[r2SCAN shifted to the HSE06 gap] tetragonal SmAgS₂ (P4₃2₁2) (remark: 4f levels left out): photon energy hν at the 1 per micron onset of direct absorption = 3.03 eV, calculated excess of the optical onset over the energy gap = 0.28 eV, photon energy hν at the 10 per micron onset of direct absorption = 3.38 eV, coefficient of direct absorption for 589 nm light = 0.00 per μm, ideal solar cell efficiency η (thickness L = 0.5 μm, direct absorption) = 4.2 %